{"compound": "tantalum nitride (TaN)", "space_group": "#189", "system": "Sn impurity, chemical-potential range limited by precipitation of the pure elements or by vacancies forming spontaneously, without other compounds as competing phases", "method": "optB86b-vdW on r2SCAN geometries", "remark": "the same calculation in r2SCAN missed its lab check; may not be converged with the cell's size; this route is in doubt", "equilibrium activation energy for diffusion by the Ta vacancy mechanism, relative to its most stable site (Ta-rich limit) [eV]": 7.47, "N-rich equilibrium activation enthalpy of diffusion via V_Ta, with its most stable site as the zero of energy [eV]": 4.79}